optPBE-vdW gives PdPtCu2O4 (P2/m) (remark: doubtful: it includes the strain energy of another functional's geometry) a ΔH_mix relative to PtCuO2 (R-3m) and PdCuO2 (R-3m) of -2.773 meV per atom.